- trimethyl(pyrrolidino)silane adsorbed on bare Cu2O(111), undissociated, 0.81 molecules/nm²: rev-vdW-DF2//r²SCAN+rVV10 (remark: not checked against measurements) adsorption energy E_ads (negative = exothermic) -1.34 eV
- NH₃ on clean TaC(100), undissociated, 0.78 molecules/nm²: vdW-DF2 (remark: the same calculation in r2SCAN+rVV10 missed its lab check) adsorption energy E_ads (negative = exothermic) -0.97 eV
- EtCOOH adsorbed on bare α-MoO3(010), undissociated, 0.77 molecules/nm²: HSE06-D3//r²SCAN+rVV10 adsorption energy E_ads (negative = exothermic) -0.47 eV
- SiH4 adsorbed on bare AlN(10-10), coverage 1.08 per nm², intact: r²SCAN+rVV10 (remark: not checked against measurements; at best metastable, as a reacted form is lower in r2SCAN+rVV10) adsorption energy E_ads (negative = exothermic) -0.58 eV
- H₂O adsorbed on the (110) facet of Mo₃Si with Si as the terminating layer: optB88-vdW//rev-vdW-DF2 (remark: the same calculation in rev-vdW-DF2 missed its lab check) E_ads (negative if bound) -0.60 eV
- NH₃ on the Si(100)-(2×1):Br surface, one Br on every dimer atom, undissociated, 0.85 molecules/nm²: RPA+rSE@PBEsol//r²SCAN+rVV10 (remark: not checked against measurements) adsorption energy E_ads (negative = exothermic) -0.20 eV
- C₂H₄ on the Co/Si-terminated (110) surface of CoSi₂: r²SCAN+rVV10//rev-vdW-DF2 (remark: the same calculation in rev-vdW-DF2 missed its lab check) E_ads (negative if bound) -1.61 eV, formation energy referenced to gas-phase CH₄ and H₂ 1.01 eV
- (2,4-dimethylpentadienyl)(ethylcyclopentadienyl)ruthenium adsorbed on Ru(0001), with a quarter layer of O in hcp hollows (2×2), undissociated, 0.99 molecules/nm²: rev-vdW-DF2 (remark: not checked against measurements) adsorption energy E_ads (negative = exothermic) -1.29 eV
- In(EtCp) adsorbed on hydroxylated α-Al2O3(0001), with 15.3 bridging OH per nm², undissociated, 0.73 molecules/nm²: r²SCAN+rVV10 (remark: not checked against measurements) adsorption energy E_ads (negative = exothermic) -0.73 eV
- HI adsorbed on Al/Ni-terminated NiAl(110) precovered with 4.3 I per nm², 0.94 nm² cell: rev-vdW-DF2 (remark: this method missed its lab check on clean surfaces) E_ads (negative if bound) -0.24 eV
- trisilylamine adsorbed on amorphous InGaZnO4 with 6.9 OH per nm², undissociated, 0.86 molecules/nm²: r²SCAN+rVV10 (remark: not checked against measurements; one small patch, and a learned potential made the glass; the surface is metastable, as it has a lower form; at best metastable, as a reacted form is lower in r2SCAN+rVV10) adsorption energy E_ads (negative = exothermic) -0.88 eV
- H₂O on the bare (110) surface of rutile TiO₂, undissociated, 0.87 molecules/nm²: rev-vdW-DF2//r²SCAN+rVV10 (remark: depends on the slab's thickness) adsorption energy E_ads (negative = exothermic) -0.97 eV
- hexafluorobutadiene adsorbed on bare monoclinic ZrO2(-111), undissociated, 0.75 molecules/nm²: ωB97M-V//r²SCAN+rVV10 (remark: not checked against measurements; at best metastable, as a reacted form is lower in r2SCAN+rVV10) adsorption energy E_ads (negative = exothermic) -2.04 eV
- TiCl₄ on the bare (110) surface of rutile GeO₂, undissociated, 0.93 molecules/nm²: ωB97M-V//r²SCAN+rVV10 (remark: not checked against measurements; partly dissociated, with a bond stretched by over 18%; depends on the slab's thickness; at best metastable, as a reacted form is lower in r2SCAN+rVV10) adsorption energy E_ads (negative = exothermic) -1.54 eV
- NH₃ on Rh(111) with 3.0 preadsorbed CH₂CHCH₂ per nm², surface cell area 1.01 nm²: rev-vdW-DF2 (remark: this method missed its lab check on clean surfaces) E_ads (negative if bound) -0.77 eV, coverage-induced change in adsorption energy from the clean surface (positive if weaker) 0.37 eV
- HCl adsorbed on α-quartz SiO2(10-10) with 7.6 vicinal silanols per nm², undissociated, 0.76 molecules/nm²: CCSD(T)-corrected RPA+rSE//r²SCAN+rVV10 (remark: not checked against measurements) adsorption energy E_ads (negative = exothermic) -0.29 eV
- CH₃C(CH₂)NC(CH₃)NCCH₂ on Ni-terminated δ-Ni₂Si(100), axes b < a < c: optB88-vdW//rev-vdW-DF2 (remark: the same calculation in rev-vdW-DF2 missed its lab check) E_ads (negative if bound) -3.43 eV, ΔE_f (vs. CH₄(g), NH₃(g), H₂(g)) 6.87 eV
- AlMe2Cl adsorbed on the bare MgO(100) surface, undissociated, 0.71 molecules/nm²: rev-vdW-DF2//r²SCAN+rVV10 (remark: not checked against measurements; counts from the monomer, though the vapour can be largely dimers) adsorption energy E_ads (negative = exothermic) -1.94 eV
- H₂S on As-dimer-terminated GaAs(100)-(2×2) with an H coverage of one per dimer, undissociated, 0.78 molecules/nm²: HSE06-D3//r²SCAN+rVV10 (remark: not checked against measurements) adsorption energy E_ads (negative = exothermic) -0.40 eV
- O₃ on a-HfO₂ with 6.7 F per nm², undissociated, 0.84 molecules/nm²: HSE06-D3//r²SCAN+rVV10 (remark: not checked against measurements; the gap nearly closes, so it's sensitive to the cell and method; one small patch, and a learned potential made the glass; the surface is metastable, as it has a lower form) adsorption energy E_ads (negative = exothermic) -0.37 eV
- SiBrCl₃ adsorbed on the (101̄2) facet of TaSi₂ with Si as the terminating layer: r²SCAN+rVV10//rev-vdW-DF2 (remark: the same calculation in rev-vdW-DF2 missed its lab check) E_ads (negative if bound) -0.46 eV, energy of formation from HCl(g), SiH₄(g), HBr(g) and H₂(g) -3.72 eV
- H₂S-adsorbed hydroxylated bixbyite In₂O₃ (111) surface, 3.4 bridging OH groups/nm², undissociated, 0.56 molecules/nm²: ωB97M-V//r²SCAN+rVV10 (remark: not checked against measurements; at best metastable, as a reacted form is lower in r2SCAN+rVV10) adsorption energy E_ads (negative = exothermic) -0.52 eV
- 1,2,4-triazole adsorbed on amorphous Si3N4 with 4.3 NH2 and 4.3 NH per nm², undissociated, 0.86 molecules/nm²: RPBE-D3//r²SCAN+rVV10 (remark: not checked against measurements; one small patch, and a learned potential made the glass; the surface is metastable, as it has a lower form) adsorption energy E_ads (negative = exothermic) -1.03 eV
- WF₄ adsorbed on the Si-terminated (112) surface of tetragonal WSi₂: RPBE//rev-vdW-DF2 (remark: the same calculation in rev-vdW-DF2 missed its lab check; some starts fell apart, so it may be short-lived) E_ads (negative if bound) -1.76 eV, formation energy relative to W(s), HF(g) and H₂(g) -1.55 eV
- HCN adsorbed on Si-terminated PtSi(011) (axes b < a < c): optB88-vdW//rev-vdW-DF2 (remark: the same calculation in rev-vdW-DF2 missed its lab check) E_ads (negative if bound) -1.15 eV, ΔE_f (vs. CH₄(g), NH₃(g), H₂(g)) 1.95 eV
- WF₆ adsorbed on Ge(100)-(2×1) with one OH and one H per dimer, all OH on the same side of the row, undissociated, 0.78 molecules/nm²: r²SCAN+rVV10 (remark: not checked against measurements) adsorption energy E_ads (negative = exothermic) -0.92 eV
- NH3 adsorbed on GaN(0001), with NH2 on three in four of the top Ga atoms and NH3 on the rest, undissociated, 0.95 molecules/nm²: RPA+rSE@PBEsol//r²SCAN+rVV10 (remark: not checked against measurements; the slab has an unscreened polarization field) adsorption energy E_ads (negative = exothermic) -0.27 eV
- Ti(NMe2)4 adsorbed on 4H-SiC(0001), with one OH on each top Si atom, undissociated, 1.02 molecules/nm²: RPBE-D3//r²SCAN+rVV10 (remark: not checked against measurements; an idealized termination) adsorption energy E_ads (negative = exothermic) -0.70 eV
- Br adatom on the Mo(110) surface with an initial Si areal density of 14.3 nm⁻², surface cell area 1.12 nm²: optB88-vdW//rev-vdW-DF2 (remark: the same calculation in rev-vdW-DF2 missed its lab check on clean surfaces) E_ads (negative if bound) -2.80 eV, coverage-induced change in adsorption energy from the clean surface (positive if weaker) 1.22 eV
- AlMe3 adsorbed on fluorinated bixbyite Y2O3(111), with 3.1 bridging F per nm², undissociated, 0.52 molecules/nm²: RPA@PBEsol//r²SCAN+rVV10 (remark: not checked against measurements; counts from the monomer, though the vapour can be largely dimers) adsorption energy E_ads (negative = exothermic) -2.27 eV
- Cu(dmap)2 adsorbed on Cu(111), dmap: 1-dimethylamino-2-propoxide: r²SCAN+rVV10//rev-vdW-DF2 (remark: the same calculation in rev-vdW-DF2 missed its lab check) E_ads (negative if bound) -2.65 eV, formation energy E_f with respect to solid copper and gaseous CH₄, H₂O, NH₃ and H₂ 8.88 eV
- Al(N(CH₃)₂)2(acac)/CoAl(110) (Al/Co-terminated), acac: acetylacetonate: rev-vdW-DF2 (remark: this method missed its lab check) E_ads (negative if bound) -2.59 eV, formation energy E_f with respect to solid aluminum and gaseous CH₄, H₂O, NH₃ and H₂ 4.21 eV